Task: estimate the r²SCAN molecular dynamics result for the recoil ejection of H from the surface of initially bare Si(100), with buckled dimers (p(2×2)), then modified (added HBr: 0.8 per nm²) (kick along the outward normal to the H atom, which has 1 H-Si bond to the surface and lies 0.63 Å below the highest atom, 1.18 nm² cell at 0 K, one trajectory after a recoil of 3.687 eV).
Answer: maximum attractive force on the departing H atom 2.94 eV/Å, displacement of H along the outward surface normal at the maximum restoring force 0.53 Å, angle between the flight direction and the surface normal as the H comes clear 27 deg, in-plane kinetic energy of H on leaving the surface 0.05 eV, slab kinetic energy as the H atom clears the surface 0.03 eV and largest displacement of any substrate atom when the hydrogen atom breaks free of the surface 0.07 Å

Q: What does r²SCAN molecular dynamics give for the recoil ejection of H from the surface of (-111) facet of monoclinic HfO2 with an added HBr loading of 0.8 per nm² on the formerly bare surface (kick along the outward normal to the H atom, which has 1 H-O bond to the surface and lies 0.39 Å below the highest atom, 1.31 nm² cell at 0 K, one trajectory after a recoil of 5.704 eV)?
A: The maximum attractive force on the departing H atom is 5.38 eV/Å, the displacement of H along the outward surface normal at the maximum restoring force is 0.53 Å, the angle between the flight direction and the surface normal as the H comes clear is 51 deg, the in-plane kinetic energy of H on leaving the surface is 0.25 eV, the slab kinetic energy as the H atom clears the surface is 0.05 eV and the largest displacement of any substrate atom when the hydrogen atom breaks free of the surface is 0.17 Å.